Computed values

Formula  Case  Theory  Remark  Result
AlCl3 adsorption on clean P4_2/mnm GeO2(110)  non-dissociative adsorption, θ = 0.93 nm⁻²  r2SCAN+rVV10  not checked against measurements; depends on the slab's thickness  adsorption energy (against half a free Al2Cl6 molecule) -1.98 eV
P adsorbed on Cu(111)  P at its most stable site, 2.0 atoms/nm²  rev-vdW-DF2  this method missed its lab check on pure metals  adsorption energy (P taken from gaseous PH3 minus 3/2 H2, negative if exothermic) -0.41 eV